First-principles data

## SrPbC<sub>4</sub>N<sub>4</sub>S<sub>4</sub> (C2)
GGA-PBEsol results
static relative permittivity: 14.7

## RbTlSiSe<sub>3</sub> (P1)
GGA-PBEsol results
static relative permittivity: 12.4

## La<sub>3</sub>InS<sub>6</sub> (R3)
GGA-PBEsol results
static relative permittivity: 18.9

## SrAgPO<sub>4</sub> (Cmcm)
r²SCAN results
static relative permittivity: 10.1

## GeSe<sub>2</sub> (I-42d), biaxial ε<sub>∥</sub> = -1.5%, (110) plane
r²SCAN results
static relative permittivity: 9.3

## Rb2KTcO4 (I-4), at 5 GPa
GGA-PBEsol results
remark: doubtful
static relative permittivity: 7.4

## CsPb2F5 (I4/mmm), +1.6% uniaxial strain along [100]
r²SCAN results
static relative permittivity: 25.9

## Mg<sub>5</sub>SSe<sub>4</sub> (I4/mmm), biaxial ε<sub>∥</sub> = +0.75%, (001) plane
r²SCAN results
static relative permittivity: 20.1

## SiO<sub>2</sub> (Ibam), biaxially strained by -3.6% in the (010) plane, cell otherwise fixed
r²SCAN results
static relative permittivity: 4.6
experimental value: unstrained SiO2 (amorphous, quartz glass): static permittivity 3.8

## RbVOBr3Cl (P1)
GGA-PBEsol results
remark: doubtful
static relative permittivity: 8.2

## Bi<sub>2</sub>GeO<sub>5</sub> (Cmc2<sub>1</sub>), biaxial ε<sub>∥</sub> = +0.75%, (100) plane
GGA-PBEsol results
static relative permittivity: 31.4

## LaSeO3F (P-1), -1.5% uniaxial strain along [001]
GGA-PBEsol results
static relative permittivity: 9.2

## RbIO<sub>3</sub> (R3m), same cell size and shape as CsIO<sub>3</sub>
r²SCAN results
static relative permittivity: 9.9

## BeZn<sub>3</sub>S<sub>4</sub> (P-43m)
LDA results
static relative permittivity: 8.5

## GaSn<sub>3</sub>C<sub>3</sub>N (Pm)
r²SCAN results
remark: doubtful
static relative permittivity: 13.2

## Ga<sub>2</sub>CS (I-42d), biaxial ε<sub>∥</sub> = -3.6%, (100) plane
r²SCAN results
static relative permittivity: 11.9